{"formula": "CuInSnTe2Se2", "sg": "P1, #1", "xc": "HSE06", "CuInSnTe4–CuInSnSe4 mixing energy (I-4 endmembers as reference) [meV atom⁻¹]": 6.509}